DFT results

[r2SCAN+rVV10] Ba6Bi3As [P21/c]: electron mass (at 19° from c) = 0.19 m_e, electron mass (across that direction) = 0.21 m_e
[r2SCAN+rVV10] Ca4Se3S [P4/mmm]: electron mass (in the ab plane) = 0.40 m_e, electron mass (along c) = 0.42 m_e
[DFT-r2SCAN] Ho(CH3ON)2(HCO2)3 [C2]: electron mass (along b) = 3.4 m_e, electron mass (at 9° from c) = 20 m_e, electron mass (at 9° from the normal to the bc plane) = 43 m_e
[DFT-r2SCAN] sodium cyanate (NaOCN) [R3m]: electron mass (in the ab plane) = 0.55 m_e, electron mass (along c) = 0.99 m_e
[r2SCAN+U] SrUVO6 [P312]: electron mass (in the ab plane) = 3.5 m_e, electron mass (along c) = 10 m_e
[DFT-r2SCAN] KTl2LuF6 [I4/m]: electron mass (in the ab plane) = 0.46 m_e, electron mass (along c) = 0.99 m_e
[DFT-r2SCAN] Y2ZrS5 [Pnma]: electron mass (along b) = 0.53 m_e, electron mass (along c) = 1.0 m_e, electron mass (along a) = 1.5 m_e
[DFT-r2SCAN] copper trifluoride (CuF3) [P6_322]: electron mass (in the ab plane) = 5.1 m_e, electron mass (along c) = 2.9 m_e
[DFT-r2SCAN] NaBaAsO4 [P3m1]: electron mass (in the ab plane) = 0.47 m_e, electron mass (along c) = 0.44 m_e
[r2SCAN+U] Mg14ZnCrO16 [Pmmm]: electron mass (along a) = 0.63 m_e, electron mass (along c) = 2.1 m_e, electron mass (along b) = 18 m_e
[r2SCAN+rVV10] CaHgAl2Br8 [R-3]: electron mass (in the ab plane) = 1.5 m_e, electron mass (along c) = 7.8 m_e
[DFT-r2SCAN] NaLi2VS4 [I-42m]: electron mass (in the ab plane) = 2.4 m_e, electron mass (along c) = 2.1 m_e
[DFT-r2SCAN] RaSrPdF6 [Aea2]: electron mass (along b) = 18 m_e, electron mass (along a) = 18 m_e
[DFT-r2SCAN] K2ZrWN4 [I-4]: electron mass (in the ab plane) = 0.77 m_e, electron mass (along c) = 1.9 m_e
[r2SCAN+rVV10] K2FeSe2 [Ibam]: electron mass (along c) = 1.0 m_e, electron mass (along a) = 15 m_e
[DFT-r2SCAN] Rb(H2SO4)(HSO4) [P2_1/c]: electron mass (at 16° from the normal to the ab plane) = 0.53 m_e, electron mass (along b) = 0.55 m_e, electron mass (at 16° from a) = 0.56 m_e